| Formula | Symmetry | Case | Functional | Remark | Result |
|---|---|---|---|---|---|
| Al2AsP | P-6m2, no. 187 | 1 + 1 superlattice | r2SCAN | - | elastic Debye temperature 415.1 K |
| HfTiV4Mo2N4 | Pmm2, no. 25 | 1 + 1 superlattice | r2SCAN | - | density of states within about 0.4 eV of the Fermi level 0.599 states/eV per atom |
| ScGaNb2O8 | P-1, no. 2 | 2 + 2 superlattice | LAK | doubtful: it includes the strain energy of another functional's geometry | formation energy -3.07 eV/atom |
| BaSrCa4SeTe5 | C2/m, no. 12 | 2 + 2 superlattice | PBEsol | - | calculated band gap 1.32 eV |
| CaCoAuSiGe | P-4m2, no. 115 | 2 + 2 superlattice | PBEsol | - | bulk modulus 103 GPa |
| Sc2CoNiZn2 | Pmma | 2 + 2 superlattice | r2SCAN | - | density of states within about 0.4 eV of the Fermi level 0.798 states/eV per atom |
| B2 NiMn | - | - | PBEsol | - | density of states within about 0.4 eV of the Fermi level 0.805 states/eV per atom; spin polarisation near the Fermi level -41.29 %; largest spin moment on one atom 3.423 μB |
| Zn2SiGeP4 | Pm | 1 + 1 superlattice | MACE-MPA-0 (machine-learned potential) | - | shear modulus (Hill average) 30.17 GPa; Young's modulus (Hill average) 80.27 GPa; Poisson's ratio (Hill average) 0.331; longitudinal speed of sound in a polycrystal 5.696 km/s; transverse speed of sound in a polycrystal 2.866 km/s; elastic Debye temperature 352.0 K |